Simulation summary

DD-PBE0 on HSE06 geometries gives the (N_O–Ti_Hf) defect complex in baddeleyite-type HfO2 (charge +2, spin 1/2, on the O site with 3 Hf at a mean 2.08 Å, about C1 symmetry, nucleus: Ti with 6 O at 1.92 to 2.26 Å and 1 N at 2.01 Å, part of the defect, 2.01 Å from the atom with the most spin) (remark: transition-metal guests' couplings missed their lab check; much of the isotropic part may be the PAW potential's error; the orbital term is left out, and may be large) an isotropic ⁴⁷Ti hyperfine coupling a of 1.17 MHz. r²SCAN on HSE06 geometries gives the point defect Bi_Ti in anatase TiO2 (charge 0, spin 1/2, about D2d symmetry, nucleus: Ti with 6 O at 1.88 to 1.99 Å, 6.19 Å from the atom with the most spin, mean of 4 alike) (remark: this charge is never the stable one; in a test radical the isotropic part was over 25% off the all-electron value) an isotropic ⁴⁷Ti hyperfine coupling a of -2.29 MHz and an axial ⁴⁷Ti hyperfine coupling b (A∥ = a + 2b) of -0.21 MHz.